Formula, Symmetry, Functional, Result
monoclinic TiSbSe₄, C2/m, r2SCAN+rVV10, wavelength (dip in reflectance) 510 nm; reflectance (dip in reflectance) 30 %
monoclinic Ca₂Ru₂Ga₃ intermetallic, C2/m, r2SCAN, absorption of a small sphere in water (400 to 700 nm) 20 μm²/μm³; absorption of a small sphere in water (700 to 1350 nm) 6.1 μm²/μm³
rhombohedral sodium hexabromoplatinate, R-3, HSE06, calculated least direct gap 2.80 eV; calculated band gap with spin-orbit coupling 2.52 eV; calculated least direct gap with spin-orbit coupling 2.74 eV
CaMg2, P63/mmc, r2SCAN, mean Bader basin volume (Ca) 18.2 Å³; mean Bader basin volume (Mg) 33.3 Å³
tetragonal DyFeSi (dysprosium iron silicide), P4/nmm, r2SCAN, states at the Fermi level per eV per atom of its element (Dy 5d) 0.99; states at the Fermi level per eV per atom of its element (Fe 3d) 1.03; states at the Fermi level per eV per atom of its element (Si 3p) 0.17
triclinic vanadium dioxyfluoride, P1, r2SCAN, mean Bader charge (V) 2.37 e; mean Bader charge (O) -0.84 e; mean Bader charge (F) -0.68 e
tetragonal Ni₂InGa intermetallic, P4/mmm, r2SCAN, quadrupole coupling size (In) 64.2 MHz; highest NQR line (In) 10.7 MHz; field gradient Vzz (Ga) 1.36 ×10²¹ V/m²; field gradient's asymmetry (Ga) 0.00; quadrupole coupling size (Ga) 5.63 MHz; highest NQR line (Ga) 2.81 MHz
triclinic CuRuF₆ (copper ruthenium fluoride), P-1, r2SCAN+U, volume 12.4 Å³/atom